Simulation summary

MgTi2Nb (P4/mmm), (110) surface, film thickness 7.0 Å by DFT-r2SCAN -> E_vac − EF 4.24 eV
Mo2VSe5Te (Cm), 2D form, 1L by DFT (LDA) (remark: doubtful) -> E_vac − EF 5.48 eV
willemite-II silicon nitride, S at the N position (SN), 1-in-16 replacement by DFT-r2SCAN -> unit-cell edge length a 6.541 Å, mean dopant–neighbour distance over the 3 closest atoms 2.111 Å, relative variation of the volume per atom 4.697 %
Bi2Ge3O9 (P63/m) by HISS -> theoretical largest energy gap near the Fermi level 5.188 eV, theoretical energy gap between occupied and unoccupied states 5.188 eV
Mg14GaSn (Amm2), neutral vacancy on the Mg sublattice (VMg) (site 6 of 7), supercell size: 32 atoms by DFT (LDA) -> DOS near EF (about ±0.4 eV) 0.347 states/eV per atom
Zr2Sn2S3Se5 (P3m1), As at the Se position (AsSe) (site 2 of 5), 1-in-20 replacement by r2SCAN+rVV10 (remark: doubtful: the moment doesn't fit the electron count, so bands are partly filled on this k-mesh) -> total spin moment per cell 0.556 μB, highest spin moment of any atom 0.145 μB
BaNbP2O8 (P-3m1) by HISS -> DOS near EF (about ±0.4 eV) 0.178 states/eV per atom
Sr2Pt2Pd2P3 (I-4m2) by DFT (LDA) (remark: doubtful: it includes the strain energy of another functional's geometry) -> formation energy from the elements -1.01 eV/atom
Ba2H2BrCl3 (Pm) by DFT-r2SCAN -> formation energy from the elements -2.14 eV/atom
AgBiSF2 (Cmcm), (100) surface, film thickness 7.6 Å by HSE03 (remark: doubtful: the cells may differ in a second way, such as a distortion that only some of them made, so their differences needn't come from the stated change) -> theoretical smallest valence-to-conduction band gap at the same k-point 3.743 eV
Co5Pd3 (R3m), (11-20) surface, 6.5 Å film by r2SCAN+rVV10 -> DOS near EF (about ±0.2 eV) 0.783 states/eV per atom, spin polarization near EF -60.52 %, highest spin moment of any atom 2.236 μB
MgNi6Ga8 (R-3), neutral Ni antisite on the Ga site (NiGa) (11-fold site), supercell size: 30 atoms by DFT-r2SCAN -> DOS near EF (about ±0.4 eV) 0.425 states/eV per atom
MgScIrNi (F-43m), (110) surface, film thickness 8.8 Å by DFT-r2SCAN -> surface energy σ 1.66 J/m2
ZrAg4 (I4/m), (110) surface, 18.5 Å film by DFT-HSE06 -> E_vac − EF 4.37 eV
SnSi7C2 (Cm), neutral vacancy on the Si sublattice (VSi) (site 2 of 7), supercell size: 30 atoms by DFT-r2SCAN -> mean outward NN displacement Δr around the defect -0.302 Å, largest displacement of a host atom 0.723 Å
In2Ga2BAs5 (Cm), (010) surface, film thickness 5.9 Å by DFT-HSE06 -> surface energy σ 0.56 J/m2
Mg6ZnGa2 (P-62m) by DFT-HSE06 -> DOS near EF (about ±0.4 eV) 0.337 states/eV per atom
Ta3Ru2Al (P4/mmm), (110) surface, 4.2 Å film by DFT (LDA) -> E_vac − EF 4.51 eV
GeSi3C3Sn (Amm2), (010) surface, 6.9 Å film by HISS (remark: doubtful) -> DOS near EF (about ±0.2 eV) 0.349 states/eV per atom
MgLa3Al (Cmcm), (001) surface, film thickness 10.9 Å by r2SCAN+D3(BJ)+SOC -> surface energy σ 0.93 J/m2
CsCaMnCl6 (C2), (100) surface, film thickness 13.8 Å by r2SCAN+rVV10 -> magnetization M 0.44 μB per atom
ScMn2Ga4 (I4/mmm), (101) surface, film thickness 7.9 Å by DFT-r2SCAN -> theoretical VBM–CBM gap 0.00 eV
TiRh2 (Cmmm), (100) surface, 7.6 Å film by HISS+SOC (remark: doubtful: it includes the strain energy of another functional's geometry) -> surface energy σ 2.64 J/m2
GdPtAl4Ge2 (C2/m) by DFT-PBEsol -> magnetization M 0.87 μB per atom
Mg4ZnGa (P4/mmm), (110) surface, 9.2 Å film by DFT-HSE06 (remark: doubtful) -> DOS near EF (about ±0.2 eV) 0.278 states/eV per atom
RbLi2AcBi2 (P-3m1), (11-20) surface, film thickness 7.3 Å by HSE03 -> theoretical smallest valence-to-conduction band gap at the same k-point 0.840 eV
TiAl5 (C2/m), (100) surface, 11.7 Å film by DFT-HSE06 -> theoretical VBM–CBM gap 0.00 eV
Au7Cu2 (P-62m), (10-10) surface, film thickness 6.7 Å by DFT-r2SCAN -> mean NN distance 2.666 Å, film thickness (nucleus to nucleus) 4.864 Å, shortest interatomic distance d_min 2.600 Å
Sr2Sb2Te, (101) thin film, ≈12-Å-thick layer, indices in the ordered crystal's lattice basis by vdW-DF3-opt1 -> DOS near EF (about ±0.2 eV) 0.109 states/eV per atom
orthorhombic magnesium tin nitride by DFT-PBEsol -> CBM effective mass 0.15 m0
LiTaCoGa (F-43m), Nb at the Ta position (NbTa), 1-in-8 replacement by HSE12 -> theoretical largest energy gap near the Fermi level 1.763 eV, theoretical energy gap between occupied and unoccupied states 1.763 eV
SbAsO3 (P21/c) by rVV10 -> formation energy from the elements -1.38 eV/atom